compound	case	functional	remark	result
L21 AlNi2Ta	-	RPBE + Boltzmann transport	the same calculation in r2SCAN missed its lab check; the lattice has imaginary phonons at 295 K in one or more functionals	phonon-limited resistivity at 295 K 62.0 μΩ cm; phonon-limited resistivity at 373 K 77.5 μΩ cm
gas-phase protolysis Pt(MeCp)(CH3)3 + CH3C(O)OH → Pt(CH3C(O)O)(CH3)3 + MeCpH	MeCpH: 1-methylcyclopentadiene	r²SCAN-D4//ωB97X-D3(BJ)	the same calculation in ωB97M-V missed its lab check on transition metals' reaction enthalpies	reaction enthalpy at 298 K 35.3 kJ/mol